formula	system	theory	remark	result
theta-alumina	Si replacing Al complexed with a vacant O site, most stable geometry for each charge state	HSE06	the supercell may bias an open shell's anisotropy; not checked against measurements	dE_f/dε for biaxial strain in the (001) plane, tension positive, q = 0 68 meV/%; dE_f/dε (uniaxial stress ∥ [100], tensile ε > 0, q = 0) -37 meV/%
the hcp Ru(0001) / about 10 Å of melt-quenched Ti2ON / hcp Ru(0001) junction	the lowest in energy of 3 small samples, listed from the bottom up, close-packed rows parallel	r²SCAN	a learned potential made the glass; the film is partly ordered	lower ruthenium net Bader charge per unit area -5.1 e/nm²; Bader charge per area on the Ti2ON (positive = electron deficit) 10.7 e/nm²; electrons lost per unit area by the upper Ru (Bader analysis, negative if gained) -5.6 e/nm²
gaseous SiCl2(OMe)	name: dichloro(methoxo)silicon	ωB97M-V//ωB97X-D3(BJ)	-	weight of Si-centered 3p orbitals in the vertical-ionization hole orbital 30 %; weight of Si-centered 3s orbitals in the vertical-ionization hole orbital 26 %; weight of Cl-centered 3p orbitals in the vertical-ionization hole orbital 25 %; weight of O-centered 2p orbitals in the vertical-ionization hole orbital 11 %; hole-orbital weight outside the occupied free-atom shells (vertical ionization) 6 %; rms radius of the hole orbital for vertical ionization 1.8 Å
dissociative electron attachment to gas-phase MoO2ClBr yielding O⁻ and MoOClBr	-	PBE0-D3(BJ)//ωB97X-D3(BJ)	not checked against measurements	thermochemical reaction threshold ΔE(0 K) 4.48 eV